DFT results

the reaction Ru(Me-amd)2(CO)2* → Ru(Me-amd)(CO)2* + Me-amd* on Ru(0001) precovered with 5.7 NH per nm² (1.59 nm² cell, Me-amd: N,N'-dimethylacetamidinate) was studied in harmonic transition-state theory on RPBE//rev-vdW-DF2 (remark: may be too fast, as any rise to the separated fragments isn't counted), where its base-10 logarithm of the reaction probability per incident gas molecule at 300 °C, if not blocked by the layer equals -25.9.
Within r2SCAN+rVV10, the etch step (*N)SiF3 + HF(g) + NH3(g) → *NH + NH3(g) + SiF4(g) (HF breaking the last Si-N back bond, with NH3 as the proton's relay; once the site has reacted with 2 HF; the site also has a dative bond to *NH2) on NH2/NH-terminated β-Si3N4(10-10) (4.5 NH2/nm², 4.5 NH/nm²) (1.32 nm² cell) (remark: not checked against measurements) is found to have an energy change on co-adsorbing the two unreacted molecules (negative means bound) of -1.55 eV, a reaction energy from separated reactants to separated products of -0.40 eV, a reaction energy before product desorption (relative to isolated reactants) of -2.06 eV and an E(both gaseous products desorbed) − E(both adsorbed) of 1.66 eV.
Within rev-vdW-DF2, Al(N(CH3)2)(Me-amd) adsorbed on Al/Ru-terminated RuAl(110) (Me-amd: N,N'-dimethylacetamidinate) (remark: this method missed its lab check) is found to have a formation energy w.r.t. Al(s) + CH4(g) + NH3(g) + H2(g) of 2.48 eV.
Within rev-vdW-DF2, the band of the symmetric Al-O stretch of OH bonded to two Al and Hf (mixed with the symmetric Hf-O stretch of OH bonded to Hf; one mode per cell) at the reacting site before the step O-H* + O-Hf(OH)3* → (O)2Hf(OH)2* + H2O (earlier: HfCl4 binds at O-H and loses Cl as HCl, then H2O replaces the grafted group's Cl with OH, releasing HCl (three times)) on hydroxylated α-Al2O3(0001) surface with 15.3 bridging OH groups per nm² (1.4 nm² cell) is found to have an average bond length for the stretching mode of 1.890 angstrom.
Within DFT (r2SCAN), a Zn atom (bonded to 3 O; to 4 O without the defect; 3.05 Å from the defect) at interstitial H (charge -1; as a hydroxyl; nearest metals Zn at 2.4 Å, Zn at 2.4 Å, Zn at 2.4 Å, Zn at 2.6 Å and Zn at 2.7 Å) in amorphous In-Zn oxide (In:Zn = 1:5) (remark: such values missed their lab check; a learned potential made the glass; metals trap two of the electrons, and in HSE06 such forms are almost never as stable as charge +1; includes a lasting rearrangement of the glass) is found to have a C_Q(⁶⁷Zn) of -17.5 MHz and an asymmetry parameter of the nuclear quadrupole interaction of 0.56.
Within r2SCAN with a full core hole, a random O atom in amorphous In-Zn oxide (In:Zn = 1:1) (defect-free) (remark: such values missed their lab check; a learned potential made the glass) is found to have a mean O K-edge absorption onset over 56 sites (cross-section threshold 0.25 Mb, 1 eV broadening, calibrated to the measured ZnO peak) of 531.66 eV, a minimum O K-edge absorption onset over 56 sites (cross-section threshold 0.25 Mb, 1 eV broadening, calibrated to the measured ZnO peak) of 530.75 eV, a highest site-resolved O K-edge NEXAFS onset (56 sites, threshold of 0.25 Mb, spectra broadened by 1 eV and calibrated to the experimental peak of ZnO) of 532.30 eV, a standard deviation (1σ) of the O K-edge absorption onset over 56 sites of 0.38 eV, a mean E_onset at the O K edge (3 sites bonded to 2 In + 1 Zn, threshold 0.25 Mb, broadening 1 eV, calibrated to expt. ZnO peak) of 531.02 eV and a mean E_onset at the O K edge (20 sites bonded to 2 In + 2 Zn, threshold 0.25 Mb, broadening 1 eV, calibrated to expt. ZnO peak) of 531.80 eV.
Sb-doped CdTe (F-43m, 4.5×10²⁰ cm⁻³, 3.12% of Te sites substituted) (periodic array of neutral dopants, at the undoped r2SCAN+rVV10 lattice, no spin-orbit coupling) was studied in TASK on r2SCAN geometries (remark: the same calculation in HSE06 missed its lab check), where its Burstein–Moss shift of the undoped host at the same hole concentration in the rigid-band approximation equals 0.241 eV, its optical mass m_opt of the pristine host in the rigid-band approximation (RBA) at equivalent hole doping equals 0.619 m0 and its unscreened plasma energy of the undoped host in the rigid-band approximation at the same hole concentration equals 1.00 eV.
α-Ga2O3 (R-3c) doped with Cl on 2.08% of the O sites (1.3×10²¹ cm⁻³) (periodic array of neutral dopants, at the undoped r2SCAN lattice, no spin-orbit coupling) was studied in LAK on r2SCAN geometries (remark: not checked against measurements), where its height of the Fermi level above the conduction band bottom for rigid-band doping of the pure crystal to the same free-electron density equals 1.258 eV and its density of states at E_F with the host bands unperturbed and E_F shifted to give the same electron concentration equals 2e+21 per eV per cm³.
Within PBEsol ΔSCF on r2SCAN+rVV10 geometries, an I atom (bonded to Ti of the surface) of reacted HI (split into I (on Ti) and H (on Ti)) on bare TiN (100) substrate (coverage 0.86 per nm²) (remark: its lab check passed, but had no case like this; other products may be lower) is found to have an I 3d5/2 binding energy (referenced to the Fermi level, calibrated to one measured line) of 618.98 eV.
Within hybrid DFT (HSE06), the molecular O2 interstitial defect in a-Ga2O3 (mean over sites beside voids) (remark: a learned potential made the glass; not checked against measurements; only 4 of 8 sites gave a value; it may sooner change its charge at most sites; a lower hop is often missed; one hop doesn't show how mobile it is; the sites that gave a value needn't be typical) is found to have a lowest barrier for an elementary O2 migration step at charge 0 of 2.81 eV.
Within HSE06 ΔSCF on r2SCAN+rVV10 geometries, a Cl atom (bonded to Si, and to La of the surface) of intact adsorbed SiMe3Cl on bare hexagonal La2O3(0001) (coverage 0.83 per nm²) (remark: not checked against measurements; at best metastable, as a reacted form is lower; a little less sure, as it converged slowly) is found to have a Cl 2p3/2 binding energy shift relative to Cl bonded to Si in gas-phase trimethylchlorosilane of -0.51 eV.
Magnesium substituting for silicon neighboring magnesium substituting for silicon in α-quartz SiO2 (charge -1, spin 1/2, about C1 symmetry, nucleus: Si with 4 O at 1.56 to 1.64 Å, 3.88 Å from the atom with the most spin) was studied in hybrid DFT (HSE06), where its spin density integrated over the atom's Voronoi cell equals 0.002 electrons, its N_p↑ − N_p↓ in the atom's PAW sphere equals 0.001 electrons and its N_d↑ − N_d↓ in the atom's PAW sphere equals 0.001 electrons.
Al on Hf's site next to Ti on Hf's site in HfZrO4 (space group Pc) (polar orthorhombic phase, Hf and Zr in alternate (001) planes, charge 0, spin 1/2, about C1 symmetry, nucleus: O with 1 Al at 1.87 Å, 1 Zr at 2.25 Å and 1 Ti at 2.71 Å, with the most spin) was studied in r2SCAN on HSE06 geometries (remark: a lower, rearranged state exists), where its C_Q(¹⁷O) equals -11.0 MHz and its spin density integrated over the atom's Voronoi cell equals 0.688 electrons.
Within DFT-PBEsol, CoSi2 (space group Fm-3m, no. 225) (fluorite-type structure, in shear on (110) along [001], other stresses relaxed) (remark: past the first instability in r2SCAN) is found to have a shear stress (true) at 14% applied shear strain of 8.70 GPa, a shear stress (true) at 15.8% applied shear strain of 8.98 GPa, a shear stress (true) at 17.5% applied shear strain of 9.76 GPa, a shear stress (true) at 21% applied shear strain of 12.7 GPa, a shear stress (true) at 24.5% applied shear strain of 15.7 GPa and a shear stress (true) at 28% applied shear strain of 18.3 GPa.
The reaction GeH3C4H9(g) → GeH2C4H9* + H* (dissociative adsorption) at neighbouring atoms of two dimers in one row (bare Ge and bare Ge) on bare germanium (001) wafer surface, 2×1 reconstructed (2.56 nm² cell) was studied in rev-vdW-DF2//r2SCAN+rVV10 (remark: r2SCAN+rVV10 missed its lab check on barriers; a state with two lone dangling bonds may have a lower, spin-polarized form), where its E_a from the adsorbed state equals 0.57 eV, its transition-state energy relative to the separated reactants equals -0.02 eV, its E_a,rev equals 1.36 eV and its effective energy barrier (largest climb from any state to any later state on the path) equals 0.57 eV.
Within r2SCAN+rVV10, one Cs atom on free-standing monolayer h-BN with a 21.8° tilt boundary of pentagons and heptagons, with N-N bonds (at the transition state for passing through) is found to have an atom height above the monolayer mid-plane of -0.08 angstrom, a QTAIM charge of Cs of 0.82 e, a m_Hirshfeld(Cs) of 0.08 μ_B, a total magnetic moment of 1 μ_B, a minimum Cs–B distance of 2.21 angstrom and a minimum Cs–N distance of 2.38 angstrom.
Within ωB97M-V//ωB97X-D3(BJ), the gas-phase ligand exchange AlH2(CH3) + SiH4 → AlH3 + SiH3CH3 (remark: not checked against measurements) is found to have an activation enthalpy ΔH‡ at 298 K for the singlet pathway from isolated reactants of 91.1 kJ mol⁻¹.
Within DFT (r2SCAN), interstitial O in amorphous Ga-Zn-O with an Ga/Zn atomic ratio of 5/1 (at a site where it rests at charge 0 as a peroxide ion, with O bonded to Ga at 1.89 Å, and O bonded to Ga at 1.93 Å, Ga at 1.96 Å, Fermi level at the conduction band minimum, against ½O2) (remark: a learned potential made the glass; not checked against measurements, and a related check on crystals missed; one site in one model) is found to have an E^f (q = -2) of -1.82 eV.
Within DFT (r2SCAN), an In atom (bonded to 6 O; 3.38 Å from the defect) at an O vacancy with two H 2.2 and 4.7 Å away (charge +2; as one H on metal and a hydroxyl; the missing O was bonded to 2 In, 1 Ga and 1 Zn; the metals nearest to the vacant site are Zn at 2.0 Å, Ga at 2.1 Å, In at 2.5 Å, In at 2.9 Å and Ga at 3.2 Å) in a-In–Ga–Zn–O with cation ratio In:Ga:Zn = 1:2:1 (remark: not checked against measurements; a learned potential made the glass; without the cell's charged background, about 0.2 eV higher per unit of positive charge; with the core hole its sign may differ) is found to have an initial-state In 1s core-level binding energy shift relative to the In average in the defect-free film of -0.20 eV and an initial-state ΔBE(In 1s) vs. the same atom without the defect of 0.12 eV.
the surface reaction Zn(C2H5)2F(ads) + RhF5(ads) → Rh(C2H5)F5(ads) + Zn(C2H5)F(ads) on Rh(111) was studied in harmonic transition-state theory on r2SCAN+rVV10//rev-vdW-DF2 (remark: the same calculation in rev-vdW-DF2 missed its lab check on barriers; the energy of spin polarization is rev-vdW-DF2's; only an estimate, as no saddle converged; the slab's lower magnetic state isn't used; a reactant or product has no intact minimum; further bonds break past the saddle), where its log10 k_b (s⁻¹ per site, unit coverages) at 300 °C equals 10.5.
A Ga atom (bonded to 4 O; 3.39 Å from the defect) at an O vacancy (charge 0; the missing O was bonded to 1 Ga and 3 Zn; nearest metals Zn at 1.6 Å, Ga at 1.7 Å, Zn at 2.3 Å, Zn at 2.5 Å and In at 3.2 Å) in a-In–Ga–Zn–O with cation ratio In:Ga:Zn = 3:2:1 was studied in LAK on r2SCAN geometries (remark: such values missed their lab check; a learned potential made the glass), where its ⁷¹Ga quadrupolar coupling constant C_Q equals 19.7 MHz.
Within DFT (r2SCAN), an O atom (bonded to 3 Ga; 2.93 Å from the defect) at an O vacancy holding one H (charge -1; as H on metal; the missing O was bonded to 1 Ga and 3 Zn; nearest metals Ga at 1.7 Å, Zn at 1.9 Å, Zn at 2.1 Å, Zn at 2.3 Å and Ga at 3.5 Å) in amorphous ternary oxide containing gallium and zinc in a mole ratio of 1 to 2 (remark: not checked against measurements; a learned potential made the glass; metals trap two of the electrons, and in HSE06 such forms are almost never as stable as charge +1; without the cell's charged background, about 0.2 eV higher per unit of positive charge; with the core hole its sign may differ) is found to have an initial-state O 1s core-level binding energy shift relative to the O average in the defect-free film of 0.38 eV and an initial-state ΔBE(O 1s) vs. the same atom without the defect of -0.48 eV.
cubic In2O3 (space group Ia-3) in which Si replaces 1.56% of the In atoms (4.8×10²⁰ cm⁻³) (periodic array of neutral dopants, site beside 6 O, at the undoped r2SCAN lattice, site symmetry -3, no spin-orbit coupling) was studied in TASK on r2SCAN geometries (remark: the same calculation in HSE06 missed its lab check; another form is close in energy, and other methods may prefer it), where its calculated electron-induced band gap change in the pristine host (jellium model, equal carrier density) equals -0.025 eV, its optical gap widening in a charged cell of the undoped host with as many extra electrons and a uniform positive background equals 0.746 eV, its electron optical effective mass (undoped host, same electron concentration, jellium background) equals 0.344 m0 and its bare plasma frequency ω_p of the dopant-free host with equally many electrons in jellium equals 1.38 eV.
the aqueous-phase reaction between HF2⁻ and SiH(OSiH3)2–OSiH3 (hydrogen silsesquioxane cluster model) that breaks the Si–O bond (3 further explicit waters, etchant at 1 mol/L, associative path) was studied in ωB97M-V/SMD//B3LYP-D4 (remark: this method missed its lab check; no saddle was found, so a constrained structure stands in for it), where its first transition-state free energy referenced to the reactants at infinite separation (silicon–fluorine bond formation, 25 °C) equals 41.3 kJ mol⁻¹.
Within r2SCAN molecular dynamics, the recoil ejection of MoN from the surface of clean Mo(110) surface after addition of 3.6 N/nm² (kick along the outward normal to the group MoN as a whole with ligands that it shared with its neighbours, which has 10 Mo-Mo and 2 N-Mo bonds to the surface and whose Mo lies 1.08 Å below the highest atom, 0.84 nm² cell at 0 K, one trajectory after a recoil of 10.93 eV, the departing fragment being the kicked atoms with any ligands that hung on them, less any that have broken away) is found to have a spin moment integrated in the departing fragment's atomic spheres at 13.41 fs of 0.00 μ_B, a spin moment integrated in the departing fragment's atomic spheres at 26.56 fs of 0.00 μ_B, a spin moment integrated in the departing fragment's atomic spheres at 40.89 fs of 1.90 μ_B, a spin moment integrated in the departing fragment's atomic spheres at 59.49 fs of 3.57 μ_B, a spin moment integrated in the departing fragment's atomic spheres at 78.94 fs of 3.51 μ_B and a spin moment integrated in the departing fragment's atomic spheres at 101.29 fs of 3.26 μ_B.
Within RPBE//rev-vdW-DF2, the reaction Si2H6* → SiH3SiH2* + H* on Si-terminated TaSi2(10-12) precovered with 7.9 CH3 per nm² (1.53 nm² cell) (remark: not checked against measurements; the surface itself rearranges; an adsorbed state may be short-lived; it may split as it lands; the layer rearranges into a higher form than its reference, and a lower one may exist; the layer has a lower arrangement that the search missed) is found to have a reaction energy for separately adsorbed reactants and products of -0.14 eV.
An O atom (bonded to 3 Ga at 1.82 to 1.99 Å) in amorphous Ga-Zn oxide (Ga:Zn = 2:1) (defect-free, quenched sample 3) was studied in HSE06 on r2SCAN geometries (remark: such values missed their lab check; a learned potential made the glass), where its NQCC C_Q for ¹⁷O equals 5.72 MHz.
Within LAK on r2SCAN geometries, an O atom (bonded to 1 In and 3 Zn; to 4 Zn without the defect; 2.99 Å from the defect) at an O vacancy holding one H (charge -1; as H on metal; the missing O was bonded to 1 Ga and 3 Zn; nearest metals Ga at 1.8 Å, Zn at 1.9 Å, Zn at 2.5 Å, Zn at 2.9 Å and Zn at 3.3 Å) in amorphous In-Ga-Zn oxide (In:Ga:Zn = 2:1:3) (remark: such values missed their lab check; a learned potential made the glass; it may ionize in a larger cell; metals trap two of the electrons, and in HSE06 such forms are almost never as stable as charge +1) is found to have a NQCC C_Q for ¹⁷O of -2.59 MHz.
Fe migration by the interstitial mechanism in rhombohedral LaAlO3 (space group R-3c) (path: the lowest for long-range travel along one line, charge +3) was studied in DFT (r2SCAN) (remark: rough, as the host's stress is far from linear; a rival form or path lies close; the supercell may bias an open shell's anisotropy; not checked against measurements), where its lowest principal value of the migration dipole tensor, P_saddle − ⟨P_ground⟩ with the ground state averaged over its orientations (positive when it dilates the lattice) equals -5.7 eV, its ΔP_2 (ΔP_1 ≤ ΔP_2 ≤ ΔP_3), principal values of the saddle-point elastic dipole minus the orientation-averaged ground-state dipole, positive = expansive equals -2.4 eV and its highest principal value of the activation elastic dipole tensor (saddle point minus orientation-averaged ground state, positive for expansion) equals 27.9 eV.
The reaction Si-C + HCl → Si-Cl + H-C of one molecule with one Si-C bond in hydrogenated amorphous silicon carbonitride (a-SiCN:H, 21 at.% H, Si46N32C26H28 cell) (at one 1.92 Å bond picked as typical, with the attacked Si bonded to 1 H, 1 N and 2 C, and the leaving C to 4 Si at angles of 97°, 111° and 119° to the bond) was studied in r2SCAN+rVV10 (remark: the glass is a bond-switching model; this glass's gap and easiest reactions may be those of defects; the molecule splits at another bond first), where its calculated Γ-point electronic gap of the cell in the reaction's final state equals 3.11 eV.
A C atom (in C2H8N, which has no bond to the surface; bonded to 3 H and N; one of 2 alike) of reacted HNMe2 (turned into C2H8N (with H from the slab, with no bond to the surface)) on hydroxylated anatase TiO2(001) surface (4.7 terminal OH/nm²) (coverage 0.78 per nm²) was studied in HSE06 ΔSCF on r2SCAN+rVV10 geometries (remark: the real surface's full reconstruction is left out; other products may be lower), where its binding energy E_b of the carbon 1s level with respect to the vacuum level of the surface without adsorbates (calibrated to one measured line) equals 292.54 eV.
One H2 molecule in amorphous In2O3 (at one cell's bottleneck, in a ring of 3 In and 3 O atoms, centred 1.84 Å from the nearest atom of the undisturbed glass, closest contact H to O 1.87 Å, at the transition state) was studied in r2SCAN+rVV10 (remark: a learned potential made the glass; for the intact gas, which may also react with the glass; a lower path may be missing), where its highest harmonic frequency of the guest (host atoms fixed) equals 4050 cm^-1, its 2nd highest harmonic vibrational wavenumber of the guest in the rigid glass equals 1200 cm^-1, its 3rd highest harmonic frequency of the guest (host atoms fixed) equals 1010 cm^-1, its 4th highest harmonic frequency from the guest-only partial Hessian equals 710 cm^-1 and its 5th highest harmonic frequency from the guest-only partial Hessian equals 610 cm^-1.